When LiAg₃Ir₂O₆ (lithium silver iridium oxide) [No. 12] is calculated with HSE06, the maximum absolute local magnetic moment on Ir (atomic-sphere integration) is 0.51 μ_B. When K₂ZnZr₂F₁₂·6H₂O [No. 14] is calculated with r2SCAN, the minimum oxygen–hydrogen bond distance d_min is 0.97 Å, the minimum hydrogen–fluorine bond distance d_min is 1.64 Å, the minimum zirconium–fluorine bond distance d_min is 1.98 Å, the minimum zinc–oxygen bond distance d_min is 2.08 Å and the minimum potassium–fluorine bond distance d_min is 2.65 Å.